{"compound": "gas-phase dissociative ionization e⁻ + Rh(chd) → Rh⁺ + chd + 2 e⁻", "system": "chd: 1,3-cyclohexadiene", "method": "CCSD(T)//ωB97X-D3(BJ)", "remark": "not checked against measurements; a large triples correction; an atom's spin-orbit lowering may be too small", "reaction threshold energy from thermochemistry at 0 K [eV]": 9.56}
{"compound": "MoSi2", "space_group": "I4/mmm", "system": "Ge on Mo's site", "method": "LAK + defect scattering theory", "remark": "not checked against measurements; only the initial slope, as a whole at.% may add far less; may not be converged with the cell's size", "direction-averaged residual resistivity per atomic percent in the dilute limit [μΩ cm per at.%]": 383}
{"compound": "polar Pca2₁ phase of HfO2 with 6.25 cat.% Ce", "system": "(001) film at +2% biaxial strain, one quasi-random Hf30Ce2O64 cell, single domain, axis 1 the long one and 3 along the polarization as counted from fluorite", "method": "LDA", "remark": "not checked against measurements", "second-order elastic constant C44 [GPa]": 89, "second-order elastic constant C55 [GPa]": 81, "second-order elastic constant C66 [GPa]": 116}
{"compound": "F_O in a-Ga2O3", "system": "charge +1, as a fluoride ion, with F bonded to Ga at 1.98 Å, Ga at 2.03 Å, Ga at 2.11 Å", "method": "r2SCAN", "remark": "a learned potential made the glass", "highest harmonic vibrational frequency of the defect atoms (host fixed) [cm-1]": 398, "net charge on that F (Bader partitioning) [e]": -0.80}
{"compound": "reaction Al(CH3)* → Al* + CH3* on Al-terminated Al3Ti(110)", "method": "RPBE//rev-vdW-DF2", "activation barrier relative to the adsorbed reactant [eV]": 1.22}
{"compound": "Cs7O", "space_group": "P-6m2", "system": "r2SCAN structure", "method": "r²SCAN + SOC", "average carrier speed at the Fermi level [×10⁵ m/s]": 3.76}
{"compound": "a-In–Ga–Zn–O with cation ratio In:Ga:Zn = 2:1:2", "system": "O atom (bonded to 1 In and 3 Zn; 3.13 Å from the defect) at an O vacancy holding two H (charge +2; as one H on metal and a hydroxyl; the missing O was bonded to 1 In, 1 Ga and 2 Zn; nearest metals Zn at 1.8 Å, Zn at 2.0 Å, Ga at 2.2 Å, In at 2.9 Å and Zn at 3.3 Å)", "method": "HSE06 on r²SCAN geometries", "remark": "such values missed their lab check; a learned potential made the glass", "oxygen-17 quadrupolar coupling C_Q [MHz]": -1.46}
{"compound": "one Au atom on free-standing monolayer 1T-ZrS2 with two S vacancies, one in each face and as close as they can be", "system": "where it lands", "method": "r²SCAN+rVV10", "QTAIM charge of Au [e]": -0.62, "Hirshfeld spin population of Au, N↑ − N↓ [μ_B]": 0.02, "total spin magnetic moment [μ_B]": 1, "shortest Au-Zr distance [Å]": 2.81}